First-principles data

formula  space group  functional  result
CaCu3O4  #223  LDA+U, by the generalised Bloch theorem  GBT spin-spiral energy gain ΔE vs. the lowest collinear state 0.0 meV per magnetic atom
Fe2MoO6  #9  LDA+U, by the generalised Bloch theorem  GBT spin-spiral energy gain ΔE vs. the lowest collinear state 8.1 meV per magnetic atom; spin-spiral wavelength λ (generalised Bloch theorem) 14 angstrom
Sr6ZrTi3Tc2O18  #12  LDA+U, by the generalised Bloch theorem  GBT spin-spiral energy gain ΔE vs. the lowest collinear state 2.8 meV per magnetic atom; spin-spiral wavelength λ (generalised Bloch theorem) 20 angstrom
Mn3Ni3N2  C2  LDA, by the generalised Bloch theorem  GBT spin-spiral energy gain ΔE vs. the lowest collinear state 5.1 meV per magnetic atom; spin-spiral wavelength λ (generalised Bloch theorem) 13 angstrom
Mn2NiSn  F-43m  LDA, by the generalised Bloch theorem  GBT spin-spiral energy gain ΔE vs. the lowest collinear state 0.0 meV per magnetic atom
W2O5  Cm  LDA+U, by the generalised Bloch theorem  GBT spin-spiral energy gain ΔE vs. the lowest collinear state 5.9 meV per magnetic atom; spin-spiral wavelength λ (generalised Bloch theorem) 21 angstrom
CuFeO(OH)2F  #1  LDA+U, by the generalised Bloch theorem  GBT spin-spiral energy gain ΔE vs. the lowest collinear state 3.3 meV per magnetic atom; spin-spiral wavelength λ (generalised Bloch theorem) 11 angstrom